Computed values

B3LYP-D4/C-PCM run on first intermediate in the aqueous cleavage of the Nb-N bond of NbO(OH)2-NHNbO(OH)2 (a cluster model of the oxidised surface of a nitride of Nb) by H2O2 (keeping its O-O bond), 3 further explicit waters, etchant at 1 mol/L, a path on which the metal first binds the new group; at this point: with the bond whole and a new group other than water on the metal finished: Nb-N distance (bond to the leaving group) = 2.285 Å
ωB97X-D3(BJ) run on gaseous Nb(NtBu)H2, name: (tert-butylimido)dihydridoniobium finished: Nb-N distance = 1.720 Å, Nb-H distance (center to ligand) = 1.795 Å, H-Nb-H angle = 118 degrees, H-Nb-N angle = 103 degrees
ωB97X-D3(BJ) run on transition state of the gas-phase ligand exchange Nb((CH3)3CN)(N(CH3)2)3 + SiH2Cl2 → Nb((CH3)3CN)(N(CH3)2)2Cl + SiH2ClN(CH3)2, singlet path finished: Nb-N distance (breaking bond) = 2.08 Å, Nb-N Mayer bond order (breaking bond) = 0.61, Si-Cl distance (breaking bond) = 2.06 Å, Si-Cl Mayer bond order (breaking bond) = 1.07, Nb-Cl distance (forming bond) = 3.40 Å, Nb-Cl Mayer bond order (forming bond) = 0.12
ωB97X-D3(BJ) run on gas-phase reaction of NbF5 with HN(CH3)2 to form Nb(N(CH3)2)F4 by proton transfer and HF elimination finished: Nb-N distance (new bond in the first product) = 1.90 Å, Nb-N Mayer bond order (new bond in the first product) = 1.15, Hirshfeld charge on the Nb in the first product = 1.03 e, H-F distance (new bond in the second product) = 0.93 Å, H-F Mayer bond order (new bond in the second product) = 0.97